- Pt7Sb (space group Fm-3m): r2SCAN resistivity rise at 300 K 0.34 % per K, resistivity at 77 K 13 μΩ cm, resistivity of 8nm wire along best of three axes at 300 K 67 μΩ cm, current weighted mean free path at 300 K 2.3 nm, Drude lifetime at 300 K 6.1 fs, electronic thermal conductivity by Wiedemann Franz at 300 K 13 W/(m K)
- CsCl-type ZnZr: r2SCAN resistivity rise at 300 K 0.35 % per K, resistivity at 77 K 5.1 μΩ cm, resistivity of 8nm wire along best of three axes at 300 K 93 μΩ cm, current weighted mean free path at 300 K 20 nm, Drude lifetime at 300 K 49 fs, electronic thermal conductivity by Wiedemann Franz at 300 K 26 W/(m K)